{"formula": "Sn at the Σ3 (111)[1-10] symmetric tilt grain boundary in fcc Rh", "case": "substituting for Rh on the boundary plane, one solute atom per 0.75 nm²", "xc": "DFT (r2SCAN)", "remark": "this method missed its lab check", "ΔE_seg (bulk Rh substitutional reference, negative = exothermic segregation) [eV]": -0.02}